Compound & Space group & Theory & Average volume per atom [Å³/atom] \\
\hline
HgZrO3 & R-3c, no. 167 & DFT (r2SCAN) & 13.3 \\
Li4Bi2WO10 & Pc, no. 7 & r²SCAN+U & 11.7 \\
Ni3Pd & P63/mmc, no. 194 & DFT (r2SCAN) & 11.8 \\
Ti3CO & P3112, no. 151 & DFT (r2SCAN) & 11.6 \\
CaLaAlSiN4 & I-4, no. 82 & hybrid DFT (HSE06) & 12.9 \\
Ta4GeC3 & R-3m, no. 166 & DFT (r2SCAN) & 12.8 \\
TiNiPd2 & P63/mmc & DFT (r2SCAN) & 13.7 \\
Cu7InAl6O14 & R-3, no. 148 & DFT (r2SCAN) & 10.4 \\